Task: estimate the TM result for a neutral Ca interstitial in Ca2Pt4AgGa3 (P-4m2) (40-atom cell, from the pure elements) (remark: doubtful: it includes the strain energy of another functional's geometry).
Answer: ΔE_f 1.03 eV

Q: What does r2SCAN give for a neutral Al-site vacancy (V_{Al}) in intermetallic HfPd8Al2 (#71) (33-atom cell, μ_i = μ_i(pure element))?
A: The ΔE_f is 3.35 eV.